Computed values

We ran r²SCAN on cubic Na₂RuO₄ (Fd-3m) and found that its net moment is 0.00 μB/atom.